DFT results

1. interstitial B at the coincidence interface of Al-terminated θ-CuAl2(001) with Ti(0001), most stable site, one solute atom per 1.08 nm², matched at 3:15 surface cells, rotated by 15°, Ti strained by 0.1% and -3.6%: DFT (r2SCAN) (remark: an idealized interface, with no sites tried inside the Ti; the partner has distorted; the host has moments that may be an artifact; the interface was relaxed in a higher electronic state) shortest B-Al distance from the solute 2.24 Å, shortest B-Ti distance from the solute 2.25 Å, Voronoi volume of the B solute 11.0 Å³